DFT results

Crystal; Space group; Functional; Remark; Result
Ti2AlC(0001)/La2O2S(0001) junction; -; r2SCAN+rVV10; this method failed a lab check: work of separation; ideal work of separation 2.30 J/m²
LaS(100)/V3B4(001) junction; -; r2SCAN+rVV10; -; "ideal work of separation 2.27 J/m²; shortest nearest-neighbor distance across the interface 2.35 Å; Φ(film) − Φ(substrate) -2.07 eV"
L12 Ni3Si; -; DFT-r2SCAN; -; average volume per atom 10.4 A^3/atom
SrTiO3(100) contacted by RuAl(110); -; r2SCAN+rVV10 with HSE06 band edges; this method failed a lab check: a barrier's change between two metals on one substrate; "electron injection barrier 0.285 eV; hole injection barrier 3.05 eV"
NdZn(110)/ZnF2(100) junction; -; r2SCAN+rVV10; this method failed a lab check: work of separation; ideal work of separation 1.73 J/m²
Ti(0001)/MgS(100) junction; -; r2SCAN+rVV10; -; "shortest nearest-neighbor distance across the interface 2.61 Å; interface dipole 2.41 eV"
GaAsO4(0001)/MoSe2(0001) junction; -; r2SCAN+rVV10; -; "ideal work of separation 0.311 J/m²; shortest nearest-neighbor distance across the interface 2.85 Å; interface dipole 0.649 eV"
NaCl(100)/Rb2PtS2(001) junction; -; r2SCAN+rVV10; -; "ideal work of separation 0.207 J/m²; shortest nearest-neighbor distance across the interface 3.10 Å; interface dipole 0.442 eV"
Ta4C2N; P-3m1; r2SCAN+rVV10; -; average volume per atom 12.0 A^3/atom
NiCl2(0001)/NiPS3(001) junction; -; r2SCAN+rVV10; -; "ideal work of separation 0.282 J/m²; shortest nearest-neighbor distance across the interface 3.69 Å; interface dipole -0.0507 eV"
MgCl2(0001)/KDyS2(10-14) junction; -; r2SCAN+rVV10; -; "ideal work of separation 0.196 J/m²; shortest nearest-neighbor distance across the interface 3.26 Å; interface dipole -0.203 eV"
rhombohedral MoS2(0001) on an AlF3(0001) substrate; -; r2SCAN+rVV10 with HSE06 band edges; -; "hole barrier from the film into the substrate 8.68 eV; electron barrier from the substrate into the film -0.651 eV"
Au(100)/SrTiO3(100) junction; -; r2SCAN+rVV10; this method failed a lab check: work of separation; ideal work of separation 0.854 J/m²
MgNb2N2; P-3m1; vdW-DF-cx; the crystal is unstable; exothermicity of the reaction with Mg(s) 0.01 eV per Mg atom
interface of In0.9375Ga0.0625As with In0.5625Al0.4375As0.875P0.125, (001) orientation, at the in-plane lattice constant of InAs; -; HSE06 + SOC; -; "electron barrier from the first layer into the second layer 0.612 eV; hole barrier from the first layer into the second layer 0.122 eV; calculated E_g(first layer) 0.277 eV; calculated E_g(second layer) 1.01 eV"
P63/mmc Co(0001) on Fm-3m Li3Sb(111); -; r2SCAN+rVV10; this method failed a lab check: work of separation; ideal work of separation 1.29 J/m²